Q: What does HSE06+D3 give for C20H18O2N4 (P-1, triclinic)?
A: The net magnetic moment is 0.00 μB per atom.

Q: What does r2SCAN+U+rVV10 give for Pb2TiO3 (P21/m, monoclinic)?
A: The net magnetic moment is 0.00 μB per atom.

Q: What does DFT-r2SCAN give for Ba3Sc2Ir2O12 (Pn-3m, cubic)?
A: The net magnetic moment is 0.00 μB per atom.

Task: estimate the r2SCAN+rVV10 result for ZnTiSb2O6 (P-1, triclinic).
Answer: net magnetic moment 0.00 μB per atom

Task: estimate the r2SCAN+rVV10 result for FrCsPtSb2 (Cmcm, orthorhombic).
Answer: net magnetic moment 0.00 μB per atom

Q: What does r2SCAN+U give for Ni6GeO8 (Fm-3m)?
A: The net magnetic moment is 0.00 μB per atom.

Task: estimate the DFT-r2SCAN result for ZnHfMoO6 (P-421m, tetragonal).
Answer: net magnetic moment 0.00 μB per atom

Task: estimate the DFT-r2SCAN result for Cd2BeO3 (P21, monoclinic).
Answer: net magnetic moment 0.00 μB per atom

Task: estimate the r2SCAN+rVV10 result for PtHf2S5 (Pm, monoclinic).
Answer: net magnetic moment 0.00 μB per atom

Task: estimate the DFT-r2SCAN result for rock-salt yttrium(III) nitride (Fm-3m, cubic).
Answer: net magnetic moment 0.00 μB per atom

Task: estimate the r2SCAN+U+rVV10 result for Bi2VO4 (I4/mmm).
Answer: net magnetic moment 0.00 μB per atom

Q: What does optB86b-vdW give for ScInS2 (R-3m, rhombohedral)?
A: The net magnetic moment is 0.00 μB per atom.

Task: estimate the DFT-r2SCAN result for GaSi3 (Pmma).
Answer: net magnetic moment 0.00 μB per atom

Q: What does DFT-r2SCAN give for Ag3RhHfO5 (Cmc21)?
A: The net magnetic moment is 0.00 μB per atom.

Task: estimate the r2SCAN+rVV10 result for BaZnSbTe4 (Pnnm, orthorhombic).
Answer: net magnetic moment 0.00 μB per atom

Q: What does r2SCAN+rVV10 give for C3Sb4 (P-43m)?
A: The net magnetic moment is 0.00 μB per atom.

Task: estimate the DFT-r2SCAN result for BiGaO3 (Cmcm, orthorhombic).
Answer: net magnetic moment 0.00 μB per atom

Q: What does r2SCAN+rVV10 give for Co2GeTe5 (P2/m, monoclinic)?
A: The net magnetic moment is 0.00 μB per atom.

Task: estimate the r2SCAN+D4 result for Li2Bi4Se7 (R-3m, rhombohedral).
Answer: net magnetic moment 0.00 μB per atom

Q: What does DFT-PBEsol give for delta-Ni2Al3?
A: The net magnetic moment is 0.00 μB per atom.

Task: estimate the r2SCAN+rVV10 result for Cs2SrCdI6 (P-3m1, trigonal).
Answer: net magnetic moment 0.00 μB per atom

Q: What does r2SCAN+rVV10 give for LiHgIn3Sb4 (P-43m, cubic)?
A: The net magnetic moment is 0.00 μB per atom.

Task: estimate the DFT-r2SCAN result for HfInGa2 (Cmcm, orthorhombic).
Answer: net magnetic moment 0.00 μB per atom

Q: What does DFT-r2SCAN give for Mg3Co2Ru (Fd-3m, cubic)?
A: The net magnetic moment is 0.61 μB per atom.